First-principles data

Formula & Case & Method & Remark & Result \\
\hline
the reaction HCOOH* → CHOH* + O* on Ru(0001) precovered with 5.9 CO per nm² & 1.02 nm² cell & RPBE//rev-vdW-DF2 & any barrier to entering the layer is left out & saddle-point energy with respect to the gaseous reactant 1.25 eV \\
a-TiO₂ with an OH site density of 4.1 sites/nm² & reaction [C6H5N]H* + Ti(NMe2)4 → [C6H5N]Ti(NMe2)3* + HNMe2 (Ti(NMe2)4 = tetrakis(dimethylamido)titanium) at a full inhibitor layer of aniline (bound by aniline + OH* → C6H6N* + H2O; 2.7 per nm²), 1.46 nm² cell, gas at 10 Pa & transition-state theory on rev-vdW-DF2//r²SCAN+rVV10 & not checked against measurements; one patch of a glass that a learned potential made; with estimated vibrations & log10(k/s⁻¹) from the adsorbed state at 250 °C -2.5 \\